compound  space group  system  functional  V/N [Å³/atom]
Cl6Cs2LiTl  Fm-3m, #225  (001) plane strained biaxially by +0.5%  PBEsol  27.7
N3NbVZr  P-3m1, #164  -  optB86b-vdW  10.4